HISS predicts that near-interface oxygen vacancy in a-SiO2/a-InGaZnO4 (0.8 Å into the amorphous InGaZnO4 from interface 1) (remark: one site in one model; one charge is only metastable; the glass itself may hold the carrier; includes a wider rearrangement of the stack; an unsure charge correction; a lower structure may be missing; the same calculation in HSE06 missed its lab check) has a transition level above valence band of amorphous InGaZnO4 (+2/0) of 3.92 eV.